Simulation summary

* Sr₂GaNbO₆ (Fm3̄m, cubic): PBEsol V/N 12.2 Å^3/atom